[r²SCAN+SOC] Pt2Sn (100) surface (I4/mmm), d_slab = 3.9 Å (remark: doubtful: it includes the strain energy of another functional's geometry): surface energy per unit area = 1.48 J/m^2
[r2SCAN] In8Al, (100) thin film, t ≈ 10 Å, outermost In atoms replaced with Cd (remark: doubtful): E_vac − EF = 3.90 eV
[r2SCAN] In6NAs5 (Cm), Si substituting for As (site 2 of 3), 1 in 15: calculated E_LUMO − E_HOMO = 0.000 eV
[PET-OMAD-S (machine-learned potential)] BeZnCuGaSe4 (I-4): heat of formation = -0.59 eV atom⁻¹
[HSE06+D3] Ge4Ga4Bi4Se3S (P3m1): calculated Eg = 0.54 eV
[r2SCAN] Th2NAsO (P3m1), neutral Th vacancy (next to 3 N and 1 O), 30-atom cell: calculated largest Eg near the Fermi energy = 1.245 eV, calculated E_LUMO − E_HOMO = 0.000 eV
[r2SCAN] GaAlGe (F-43m), (110) surface, 6.6 Å film: calculated Eg = 0.00 eV
[HSE06] SrYGa (P4/nmm), neutral Y vacancy, 24-atom cell, from the pure elements (remark: doubtful: it includes the strain energy of another functional's geometry): ΔEf = 2.66 eV
[r2SCAN] Sr2Mn2OSe2F2 (I4/mmm): largest single-site spin moment (m_max) = 4.133 μB
[HSEsol] TaFe2Pt (I-4m2): electronic DOS in a window of about ±0.2 eV centered on the Fermi energy = 0.358 states/eV per atom, DOS spin polarization near EF = -36.08 %, largest single-site spin moment (m_max) = 2.913 μB
[PBEsol] TiW2Mn (100) surface (P4/nmm), d_slab = 8.6 Å (remark: doubtful): electronic DOS in a window of about ±0.2 eV centered on the Fermi energy = 0.922 states/eV per atom
[TM] In7P2As2Sb3 (I-4m2), neutral Sb vacancy (site 2 of 2), 28-atom cell, from the pure elements (remark: doubtful: it includes the strain energy of another functional's geometry): ΔEf = 2.20 eV
[TM] Hg6SSe2Te3 (P1), neutral Te vacancy defect (site 1 of 3), pure-element reservoirs, 36-atom supercell (remark: doubtful: it includes the strain energy of another functional's geometry): ΔEf = 1.04 eV
[HSE06] Sc3MoN4 (110) surface (P2/c), d_slab = 7.9 Å (remark: doubtful: it includes the strain energy of another functional's geometry): surface energy per unit area = 2.07 J/m^2
[r2SCAN] KNaTc2Cl12 (R-3m): V/N = 25.4 Å3/atom
[rev-vdW-DF2] bismuth telluride chloride (P6_3mc), freestanding sheet, 3L (remark: doubtful): ionization potential = 4.45 eV